Calculated properties

At the DFT (r2SCAN) level, HgCd₃Te₄ [P4̄3m] shows a hole Fröhlich mass of 0.49 m_0 and a m_e* (Fröhlich model) of 0.062 m_0.
According to DFT (r2SCAN), AgCuCdSiSe₄ [I4̄] has a hole Fröhlich mass of 0.62 m_0 and a m_e* (Fröhlich model) of 0.11 m_0.
According to DFT (r2SCAN), copper zinc silicon sulfide [Pc] has a hole Fröhlich mass of 1.5 m_0 and a m_e* (Fröhlich model) of 0.24 m_0.
At the DFT (r2SCAN) level, Cu₂InGaS₄ [I4̄] shows a hole Fröhlich mass of 1.1 m_0 and a m_e* (Fröhlich model) of 0.14 m_0.
According to DFT (r2SCAN), magnesium tungstate [P2/c] has a hole Fröhlich mass of 2.5 m_0 and a m_e* (Fröhlich model) of 2.2 m_0.
According to DFT (r2SCAN), wurtzite gallium phosphide [P6₃mc] has a hole Fröhlich mass of 0.50 m_0 and a m_e* (Fröhlich model) of 0.22 m_0.
At the DFT (r2SCAN) level, boron subphosphide [R3̄m] shows a hole Fröhlich mass of 0.63 m_0 and a m_e* (Fröhlich model) of 0.42 m_0.
At the DFT (r2SCAN) level, CuAu-I GaAlAs₂ shows a hole Fröhlich mass of 0.46 m_0 and a m_e* (Fröhlich model) of 0.17 m_0.
At the DFT (r2SCAN) level, MgCd₃Te₄ [Amm2] shows a hole Fröhlich mass of 0.56 m_0 and a m_e* (Fröhlich model) of 0.12 m_0.
At the DFT (r2SCAN) level, 1T-zirconium diselenide shows a hole Fröhlich mass of 1.2 m_0 and a m_e* (Fröhlich model) of 0.65 m_0.
At the DFT (r2SCAN) level, GaAl₃N₄ [Cm] shows a hole Fröhlich mass of 1.9 m_0 and a m_e* (Fröhlich model) of 0.29 m_0.
At the DFT (r2SCAN) level, barium ditelluride [I4/mcm] shows a hole Fröhlich mass of 0.46 m_0 and a m_e* (Fröhlich model) of 0.56 m_0.
At the DFT (r2SCAN) level, monoclinic Cu₂SiS₃ [Cc] shows a hole Fröhlich mass of 1.2 m_0 and a m_e* (Fröhlich model) of 0.30 m_0.
At the DFT (r2SCAN) level, germanium telluride [Pnma] shows a hole Fröhlich mass of 0.27 m_0 and a m_e* (Fröhlich model) of 0.33 m_0.
At the DFT (r2SCAN) level, MgZn₇O₈ [Cm] shows a hole Fröhlich mass of 1.7 m_0 and a m_e* (Fröhlich model) of 0.23 m_0.